Computed values

Formula	System	Functional	Remark	Adsorbate-induced shift in the spin moment of the FM slab [μB per molecule]
Ni(111) (clean surface)	ordered monolayer of the alkyne C8H6 (R-C≡CH → RCC* + ½ H2, R = phenyl), Γ = 3.85 molecules nm⁻², 2/cell	r²SCAN+rVV10 on rev-vdW-DF2 geometries	not checked against measurements; uncertain by about 0.2 μB	-1.5
Co(0001) (clean surface)	ordered monolayer of the phosphonic acid C10H6F17O3P (R-PO(OH)2 → RPO3H* + ½ H2, R = 1H,1H,2H,2H-perfluorodecyl), Γ = 2.72 molecules nm⁻², 1/cell	r²SCAN+rVV10 on rev-vdW-DF2 geometries	not checked against measurements; uncertain by about 0.2 μB	0.7